Computed values

The band of the Ni-C stretch of C bonded to Ni and O (one mode per cell) at the reacting site after the step Ni(CO)4 → Ni(CO)3* + CO* on bare Rh(111) (1.0 nm² cell) was studied in r2SCAN+rVV10 (remark: such values missed their lab check in r2SCAN+rVV10; the product may have lower forms), where its harmonic vibrational frequency equals 509 cm⁻¹.
A C atom (in CHO2; bonded to H and 2 O) of reacted HCOOH (split into CHO2 (on In) and H (on O)) on OH-terminated bixbyite In<sub>2</sub>O<sub>3</sub>(111) with a bridging OH density of 3.4 nm⁻² (coverage 0.56 × 10¹⁴ cm⁻²) was studied in r2SCAN ΔSCF on r2SCAN+rVV10 geometries (remark: not checked against measurements; other products may be lower; less sure, as electrons probably drifted into a level that the hole pulls down), where its C 1s XPS chemical shift with respect to C bound to H and 2 O in gas-phase HCOOH equals -2.67 eV and its carbon 1s shift, final-state (screening) part, relative to C bonded to H and 2 O in gaseous HCOOH equals -2.24 eV.